As measured, O2Si (phase not stated) has an electron affinity of 0.9 eV.
Q: What does PBE0@PBE give for the (010) surface of O₂Si in #9 (d_slab = 13.2 Å)?
A: The electron affinity (EA) is 4.00 eV.

Task: estimate the BLYP result for the (100) surface of GeSi5 in I-4m2 (5.9 Å film, hydrogen-capped).
Answer: electron affinity (EA) 2.93 eV